trigonal MgBe2N2 [P-3m1, trigonal] by r2SCANh => computed minimum vertical gap between the valence and conduction bands 6.67 eV, mass per unit volume 3.11 g/cm^3, energy above the convex hull of competing phases -97 meV atom⁻¹
trigonal BaMg2P2 [P-3m1, trigonal] by HSE => computed minimum vertical gap between the valence and conduction bands 2.50 eV